Simulation summary

Formula	Symmetry	Theory	Result
IrPtCu2	R-3m, rhombohedral	r2SCAN	average net Bader charge per Ir atom -0.30 e; average net Bader charge per Pt atom -0.34 e; average net Bader charge per Cu atom 0.32 e
Pd13Ge2	P-1	r2SCAN	minimum Pd–Ge interatomic distance 2.44 Å; distance between nearest palladium atoms 2.67 Å
Li3CeBr6	C2, monoclinic	r²SCAN+U	energy above the convex hull 34 meV per atom; density 3.81 g/cm3
Nb2Rh5Ga	Pbam, orthorhombic	r2SCAN	average net Bader charge per Nb atom 1.47 e; average net Bader charge per Rh atom -0.67 e; average net Bader charge per Ga atom 0.43 e
Ni6GaAl5	Cmmm, orthorhombic	r2SCAN	intensity reflection coefficient at 450 nm 48 %; intensity reflection coefficient at 550 nm 35 %; intensity reflection coefficient at 633 nm 31 %; intensity reflection coefficient at 650 nm 32 %
Gd5Si3	P63/mcm, hexagonal	r2SCAN	Si local moment -0.18 Bohr magnetons
CsGdSe2	R-3m, rhombohedral	r²SCAN+rVV10	ab-plane effective electron mass 0.50 m₀; electron effective mass along c 0.63 m₀
Y2ScAuC	P4/mmm, tetragonal	r2SCAN	average net Bader charge per Y atom 1.69 e; average net Bader charge per Sc atom 1.53 e; average net Bader charge per Au atom -2.55 e; average net Bader charge per C atom -2.36 e
Pd5Au2Te	I4/mmm, tetragonal	r2SCAN	abs. cross section per particle volume (small sphere in water, 400–700 nm) 18 μm²/μm³; abs. cross section per particle volume (small sphere in water, 700–1350 nm) 4.3 μm²/μm³
Ca2PtAu3Ge4	P-4m2, tetragonal	r2SCAN	ħω_p 5.12 eV; rms electron group velocity at E_F 6.83 ×10⁵ m/s; bulk resistivity × electron mean free path 13.7 ×10⁻¹⁶ Ω m²; lowest plasma frequency ω_p 4.13 eV; maximum plasma frequency 5.55 eV; best-axis ρλ 11.5 ×10⁻¹⁶ Ω m²
Ca3Ga2Sn4	C2/m, monoclinic	r2SCAN	resistivity–mean free path product along the worst axis 48.7 ×10⁻¹⁶ Ω m²
Ca3Pd4Sn2P2	P-3m1	r2SCAN	average atomic basin volume of calcium from Bader analysis 12.9 Å^3; average atomic basin volume of palladium from Bader analysis 23.0 Å^3; average atomic basin volume of tin from Bader analysis 23.6 Å^3; average atomic basin volume of phosphorus from Bader analysis 23.0 Å^3